DFT results

With rev-vdW-DF2, we obtain for trisilylamine adsorbed on Mo(110), with half a layer of O in threefold hollows (2×1) (coverage 0.89 × 10¹⁴ cm⁻², molecular state) (remark: not checked against measurements; at best metastable, as a reacted form is lower in r2SCAN+rVV10) an adsorption energy (negative if bound) of -0.91 eV.

With RPBE, we obtain for BH₃ adsorbed on the clean Rh(111) surface (coverage 1.01 × 10¹⁴ cm⁻², molecular state) (remark: the same calculation in r2SCAN+rVV10 missed its lab check; counts from the monomer, though the vapour can be largely dimers) an adsorption energy (negative if bound) of -2.12 eV.

Calculations on adsorbed WCl₅ on clean CoSi₂(111) with a Si–Co–Si triple layer as the outermost layer (coverage 0.91 × 10¹⁴ cm⁻², molecular state) with r2SCAN+rVV10 (remark: not checked against measurements; at best metastable, as a reacted form is lower in r2SCAN+rVV10) yield an adsorption energy (negative if bound) of -2.41 eV.

Calculations on fluorine adatom on a free-standing WSe₂ monolayer (coverage of 0.66 × 10¹⁴ cm⁻²) with RPBE-D3//r2SCAN+rVV10 (remark: not checked against measurements) yield an adsorption energy (negative if bound) of -1.63 eV and an adsorption energy (against half a free F2 molecule) of -0.65 eV.